| Compound | Space group | Method | Result |
|---|---|---|---|
| C12H9BrCl2N2O4 | P-1 | r²SCAN+rVV10 | E(VB) − E(VB−1) 0.07 eV |
| La3Cu3Ga8 | Immm | r²SCAN | interband imaginary permittivity ε″ at 0.5 eV 53; interband imaginary permittivity ε″ at 0.75 eV 43; interband imaginary permittivity ε″ at 1 eV 46; interband imaginary permittivity ε″ at 1.25 eV 40; interband imaginary permittivity ε″ at 1.5 eV 37; interband imaginary permittivity ε″ at 2 eV 29 |
| CuZrSi | Pnma | r²SCAN | magnitude of the Cu quadrupole coupling constant 8.55 MHz; highest-frequency Cu NQR line 4.49 MHz; silicon electric field gradient (Vzz) 2.95 ×10²¹ V/m²; ηQ(Si) 0.16 |
| NaRbSO4 | P31c | r²SCAN shifted to the HSE06 gap | direct-transition absorption onset at α = 1 × 10⁴ cm⁻¹ 7.92 eV; theoretical onset energy in excess of the band gap Eg 1.41 eV; direct-transition absorption onset at α = 10 × 10⁴ cm⁻¹ 9.07 eV; direct-transition absorption coefficient α(589 nm) 0.00 per μm; photovoltaic efficiency limit of a 0.5 μm film from direct optical transitions 0.0 % |
| PuKO3 | Pm-3m | r²SCAN+U | potassium electric field gradient (Vzz) 0.00 ×10²¹ V/m²; plutonium electric field gradient (Vzz) 0.00 ×10²¹ V/m²; oxygen electric field gradient (Vzz) 5.29 ×10²¹ V/m²; ηQ(O) 0.00; magnitude of the O quadrupole coupling constant 3.27 MHz; highest-frequency O NQR line 0.982 MHz |
| Au2CuPd9 | P4/mmm | r²SCAN | ρλ product along the least favorable axis 8.98 ×10⁻¹⁶ Ω m²; spin polarization of the current 4 % |
| InPt2Mg3Ca2 | Cm | r²SCAN | elastic stiffness C11 77.9 GPa; elastic stiffness C12 40.0 GPa; elastic stiffness C13 37.8 GPa; elastic stiffness C22 88.0 GPa; elastic stiffness C23 53.5 GPa; elastic stiffness C33 90.9 GPa |
| MnPt8 | I4/mmm | r²SCAN | Mn local moment 4.06 Bohr magnetons |